* Ti16Ge8Si24C (space group P1, triclinic), no spin: r²SCAN cell volume per atom 14.2 Å^3/atom
* BeSiP2 (space group I-42d, tetragonal): the study of doping limits (r2SCAN, against HSE06's band edges) n-type pinning energy below the CBM -0.364 eV, p-type pinning level E_pin − E_VBM 0.00 eV
* Y3Ni (space group Pnma), (110) surface: r²SCAN E_surf 1.17 J m-2
* Sc6SbS5 (space group C2/m): r²SCAN calculated bandgap 0.00 eV
* Ba8Au5 (space group C2/m, monoclinic): r²SCAN formation energy from the elements -0.62 eV/atom
* Hf3Be2B4 (310) surface (space group C2/m, monoclinic): r²SCAN vacuum work function 4.15 eV
* spinel magnesium orthogermanate: HSE calculated minimum direct band gap 5.25 eV, ρ 4.39 g/cm^3, energy above the lowest-energy combination of other phases -14 meV/atom; vs lab value: density = 4.389 g/cm³ (spinel, single crystal, 298 K); Mg2GeO4 (spinel, Fd-3m): optical gap = 5.1 eV (film, spectroscopic ellipsometry)
* AgScSe2 (space group R3m, rhombohedral), neutral missing silver atom: r2SCAN+rVV10 change in total supercell magnetisation on introducing a vacancy 0.00 μ_B
* Ca2Sn3O8 (space group C2/m, monoclinic): r²SCAN magnetic moment per atom 0.00 μB/atom
* Y6Ir5 (001) surface (space group Immm, orthorhombic): RPBE H adsorption energy (RPBE) -0.80 eV, Cl adsorption energy (RPBE) -1.96 eV, RPBE adsorption energy of H relative to that of Cl 1.16 eV
* α-platinic oxide (space group P-3m1, trigonal), nitrogen replacing oxygen: the study of a defect (r2SCAN+rVV10, along one configuration coordinate) Huang-Rhys factor of the defect 4.8, acceptor-related photoluminescence bandwidth (room temperature) 0.35 eV
* HfSnS3 (space group Pnma, orthorhombic): HSE calculated bandgap 1.67 eV